DFT results

We ran r²SCAN on La8Ge5Se (I-4, #82) and found that its 4p-projected electron count per Ge site in the occupied bands is 3.0, its DOS-weighted average of E − EF over occupied Ge 4p states is -1.65 eV, its 4p-projected electron count per Se site in the occupied bands is 4.5 and its DOS-weighted average of E − EF over occupied Se 4p states is -4.33 eV.

We ran r²SCAN on Pd7SbTe2 (I4/mmm, #139) and found that its 5s-projected electron count per Te site in the occupied bands is 1.7, its DOS-weighted average of E − EF over occupied Te 5s states is -12.92 eV, its 5p-projected electron count per Te site in the occupied bands is 4.1 and its DOS-weighted average of E − EF over occupied Te 5p states is -4.90 eV.

We ran r²SCAN on Ni2CuGa2 (P4/mbm) and found that its 3d-projected electron count per Ni site in the occupied bands is 8.9, its DOS-weighted average of E − EF over occupied Ni 3d states is -2.13 eV, its 3d-projected electron count per Cu site in the occupied bands is 9.8, its DOS-weighted average of E − EF over occupied Cu 3d states is -2.85 eV, its 4s-projected electron count per Ga site in the occupied bands is 1.2 and its DOS-weighted average of E − EF over occupied Ga 4s states is -7.45 eV.

When Fr2Te2Se3 (C2/m, #12) is calculated with r2SCAN+rVV10, the 5s-projected electron count per Te site in the occupied bands is 1.9, the DOS-weighted average of E − EF over occupied Te 5s states is -11.36 eV, the 5p-projected electron count per Te site in the occupied bands is 3.9, the DOS-weighted average of E − EF over occupied Te 5p states is -3.25 eV, the 4p-projected electron count per Se site in the occupied bands is 4.6 and the DOS-weighted average of E − EF over occupied Se 4p states is -2.56 eV.